We ran ωB97X-D3(BJ) on gaseous Cu(acac)(NH2)2 (acac: acetylacetonate) and found that its dipole moment is 3.48 D.

When gaseous TiCl3(Me-amd) (name: trichloro(N,N'-dimethylacetamidinato)titanium) is calculated with ωB97M-V without VV10//ωB97X-D3(BJ), the dipole moment is 6.86 D.

When gaseous Co(CH3CH(CH3)O)(tmeda)Cl (tmeda: tetramethylethylenediamine) is calculated with ωB97X-D3(BJ), the dipole moment is 7.22 D.

When gaseous RhH(Me-amd)(SiHCl2)(CO)2 (Me-amd: N,N'-dimethylacetamidinate) is calculated with ωB97X-D3(BJ), the dipole moment is 5.56 D.